Computed values

| Formula | Space group | Functional | Result |
|---|---|---|---|
| Pt₇MnSr₂P₃ | I-4m2, No. 119 | r2SCAN | states at the Fermi level 0.34 per eV per atom |
| Hg₂CaCs₃F₉ | P-3m1, No. 164 | r2SCAN | electrons per atom (filled shells, Cs 5p) 6.0; band centre from the valence band top (filled shells, Cs 5p) -5.73 eV; electrons per atom (filled shells, Hg 5d) 9.9; band centre from the valence band top (filled shells, Hg 5d) -3.93 eV; electrons per atom (filled shells, F 2p) 5.8; band centre from the valence band top (filled shells, F 2p) -2.13 eV |
| Fe₄ZrCaSi₄ | P4/mmm, No. 123 | r2SCAN | volume 15.0 Å³ per atom |
| CaMnB₂O₆ | R-3, No. 148 | r2SCAN+U | shear modulus 70.0 GPa; Young's modulus 179 GPa; Poisson ratio 0.28; density 3.51 g/cm³; hydrostatic bulk modulus 128 GPa; universal anisotropy index 1.8 |
| TiCrLaCaO₆ | Pc, No. 7 | r2SCAN+U | net moment 0.00 μB per atom |
| Bi₃La₁₀Te₃ | P-62m, No. 189 | r2SCAN+rVV10 | states at the Fermi level per eV per atom of its element (La 5d) 0.89; states at the Fermi level per eV per atom of its element (La 4f) 0.091; states at the Fermi level per eV per atom of its element (Bi 6s) 0.004; states at the Fermi level per eV per atom of its element (Bi 6p) 0.085; states at the Fermi level per eV per atom of its element (Te 5s) 0.005; states at the Fermi level per eV per atom of its element (Te 5p) 0.055 |
| PdBi₂O₄ | I4cm, No. 108 | HSE06 | calculated band gap 0.47 eV |
| PuKO₃Cl | Cmcm, No. 63 | r2SCAN+U | site moments (Pu) 1.69 μB |
| Zn₉Pt₂Ba | I4₁/amd, No. 141 | r2SCAN | states at Fermi level with spin-orbit coupling 0.44 per eV per atom |
| KGdTeSe | R3m | r2SCAN+rVV10 | field gradient Vzz (K) -1.04 ×10²¹ V/m²; field gradient's asymmetry (K) 0.00; quadrupole coupling size (K) 1.52 MHz; highest NQR line (K) 0.759 MHz; field gradient Vzz (Gd) 2.15 ×10²¹ V/m²; field gradient's asymmetry (Gd) 0.02 |
| Rh₄CrMg₃ | P4/mmm, No. 123 | r2SCAN | states at the Fermi level 0.43 per eV per atom |
| Ru2PdGa4 | I4/mmm | r2SCAN | quadrupole coupling size (Pd) 172 MHz; highest NQR line (Pd) 51.7 MHz; field gradient Vzz (Ga) 10.4 ×10²¹ V/m²; field gradient's asymmetry (Ga) 0.53; quadrupole coupling size (Ga) 42.9 MHz; highest NQR line (Ga) 22.4 MHz |
| Ca4Ga3Al | Pmm2 | r2SCAN | unscreened plasma energy of free electrons 4.09 eV; least unscreened plasma energy over polarisations 2.24 eV; lowest plasmon 12.27 eV; plasmonic quality −ε1/ε2 at 633 nm 0.40; sunlight absorbed by an opaque piece 40 %; daylight through a 10 nm film 35 % |
| CuNiCoS4 | Imma | r2SCAN | reflectance (450 nm) 48 %; reflectance (550 nm) 47 %; reflectance (633 nm) 44 %; reflectance (650 nm) 44 % |
| BiTi₆Hf | Amm2, No. 38 | r2SCAN | states at the Fermi level 1.04 per eV per atom |
| Np₂CdRb₃O₉ | P3m1, No. 156 | r2SCAN+U | energy above hull 54 meV/atom; density 6.91 g/cm³ |